Simulation summary

* chalcopyrite ZnSiP₂ in I-42d, uniaxial ε_[110] = -3%, ε⊥ = 0: PBEsol (remark: doubtful) mean electronic relative permittivity 10.85, long-wavelength refractive index (mean over directions) 3.294; vs experiment: unstrained ZnSiP2 (I-42d): electronic permittivity 9.4 (in the basal plane), refractive index 3.06 (at 900 nm, in the basal plane, 300 K)
* tetragonal Al₂CO in P-4m2: PBEsol (remark: doubtful) mean electronic relative permittivity 5.687, long-wavelength refractive index (mean over directions) 2.385; vs experiment: Al2CO (hexagonal, P63mc): refractive index 2.11 (at 589 nm, in the basal plane)
* monoclinic La₄Se₃SCl₄ in Pm, (001) in-plane biaxial strain of +2.4%: r2SCAN+D3(BJ) mean electronic relative permittivity 6.048, long-wavelength refractive index (mean over directions) 2.459
* tetragonal LaLuCu₂O₂Se₂ in P4mm, +2% equibiaxial strain in (100), other strain components zero: r2SCAN (remark: doubtful) mean electronic relative permittivity 7.291, long-wavelength refractive index (mean over directions) 2.700
* tetragonal RbCaH₂F in P4/mmm, +0.8% axial strain in the [100] direction: LDA mean electronic relative permittivity 2.923, long-wavelength refractive index (mean over directions) 1.710
* tetragonal RbScF₂BrCl in I4/mmm: r2SCAN+D3(BJ) mean electronic relative permittivity 2.695, long-wavelength refractive index (mean over directions) 1.642, birefringence (extraordinary less ordinary index) 0.155
* tetragonal ordered Mg₀.₅Cd₀.₂₅Zn₀.₂₅O in P-4m2, -0.5% axial strain in the [001] direction: r2SCAN+D3(BJ)-ATM mean electronic relative permittivity 3.692, long-wavelength refractive index (mean over directions) 1.922
* Zn2SeTe in I-42d: PBEsol (remark: doubtful) mean electronic relative permittivity 8.352, mean lattice thermal conductivity at 300 K 10.73 W/(m K), lattice thermal conductivity across the c axis at 300 K 10.73 W/(m K), lattice thermal conductivity along the c axis at 300 K 10.74 W/(m K), mean lattice thermal conductivity at 300 K with a single isotope of each element 11.12 W/(m K), long-wavelength refractive index (mean over directions) 2.890
* triclinic CaIn₂PbI₃Br₃ in P1: r2SCAN mean electronic relative permittivity 4.388, long-wavelength refractive index (mean over directions) 2.095
* monoclinic FrAgCu₂TeSe in Cm, 1/1 superlattice: PBEsol mean electronic relative permittivity 5.863, long-wavelength refractive index (mean over directions) 2.421
* PdIn2F6 in Fm-3m: r2SCAN (remark: doubtful) mean electronic relative permittivity 3.381, long-wavelength refractive index (mean over directions) 1.839
* orthorhombic ordered KLi₂P₀.₅Sb₀.₅ in Pmm2: PBEsol+D4 (remark: doubtful) mean electronic relative permittivity 6.287, long-wavelength refractive index (mean over directions) 2.507